Simulation summary

ordered Zr0.5Ti0.5NbSi2 (Pmm2), pressure: 2.5 GPa / PBE / electronic DOS in a window of about ±0.2 eV centered on the Fermi energy 0.548 states/eV per atom
BiRuAl2O6 (R3) / PET-OMat-S (machine-learned potential) / elastic constant C44 65.39 GPa / Poisson's ratio ν_H in the Hill approximation 0.303 / longitudinal wave velocity of the polycrystalline aggregate 6.079 km/s / transverse wave speed c_T in a polycrystalline solid 3.233 km/s / θ_D from elastic constants 486.9 K
Ga4Se3S (P3m1) / PBE+D3(BJ) / lowest zone-center optical phonon frequency (negative if imaginary) 19.40 cm⁻¹
ordered Ga0.5Al0.5N (R3m), keeping the InAlN2 lattice / HSE06 / theoretical band gap 2.49 eV
AgCrTe2 (R3m) / PET-OMat-S (machine-learned potential) (remark: without LO-TO splitting) / highest phonon wavenumber at q = 0 (without LO–TO splitting) 215 cm⁻¹
YInAl2N4 (Pmmm), pressure: 7.5 GPa / PBEsol / atomic volume 10.9 Å³/atom
Hf2Zr2TiN5 (I4mm) / LDA / a 3.147 angstrom / unit cell dimension c 22.21 angstrom / density ρ 9.925 g/cm³ / average nearest-neighbor distance 2.176 angstrom / distance from zirconium to the closest atom in its first coordination shell 2.163 angstrom / longest Zr bond length in the first coordination shell 2.306 angstrom
monoclinic indium germanate, under uniaxial strain of +2% in the [010] direction / PBEsol / lowest zone-center optical phonon frequency (negative if imaginary) -58.52 cm⁻¹ / average high-frequency dielectric constant 3.948 / static refractive index n(0) averaged over directions 1.987